## AgTe₂Y (P2/m, monoclinic)
DFT-r2SCAN results
hole eff. mass (directional harmonic avg.): 0.277 m_0

## Fe₂PbS₄ (I4/m, tetragonal)
DFT-r2SCAN results
hole eff. mass (directional harmonic avg.): 0.763 m_0
largest atomic spin magnetic moment: 3.320 μ_B

## PdPt3S4 (Fmmm)
DFT-r2SCAN results
hole eff. mass (directional harmonic avg.): 0.484 m_0
isotropic shear modulus μ (Hill approximation): 31.89 GPa
VRH Young's modulus: 88.68 GPa
maximum zone-centre phonon frequency ω_max of the modelled cell: 459.4 1/cm
PtS–PdS mixing energy (P42/mmc endmembers as reference): -0.964 meV per atom
isotropic Poisson ratio (VRH): 0.391

## CsInBr3 (Imm2)
PBEsol+D3(BJ) results
remark: doubtful
hole eff. mass (directional harmonic avg.): 1.661 m_0

## ZnCd2HgS3Se (Pm)
DFT-r2SCAN results
hole eff. mass (directional harmonic avg.): 0.263 m_0
maximum zone-centre phonon frequency ω_max of the modelled cell: 293.4 1/cm
Cd₃HgS₃Se–Zn₃HgS₃Se mixing energy (Amm2 endmembers as reference): 16.15 meV per atom

## Br₆RbScZn (P312, trigonal)
DFT-PBEsol results
remark: doubtful
hole eff. mass (directional harmonic avg.): 1.737 m_0

## P₄SSe (P-1, triclinic)
vdW-DF3-opt2 results
remark: doubtful: the gap is so narrow that the bands may be inverted
hole eff. mass (directional harmonic avg.): 0.355 m_0

## Ba₆SSeTe₄ (C2/m, monoclinic)
DFT-r2SCAN results
hole eff. mass (directional harmonic avg.): 0.498 m_0